Calculated properties

initially bare Mo(110), after adsorbing 14.3 H per nm², 0.84 nm² cell; r²SCAN+rVV10 (remark: from a provisional projection); mean H-Mo ICOHP (added H bonded to 3 Mo): -1.59 eV; mean H-Mo bond order ICOBI (added H bonded to 3 Mo): 0.23